Simulation summary

DFT (PBE) gives substitutional C on the N site (next to 1 Al and 5 Sc) in orthorhombic Sc6InAlN8 [Pmmm] (6.25% C) a lattice constant a of 3.192 Å, a lattice constant b of 6.358 Å, a lattice constant c of 9.051 Å, a mean distance from the doped site to its 6 nearest neighbours of 2.255 Å and a change in volume per atom of 0.736 %.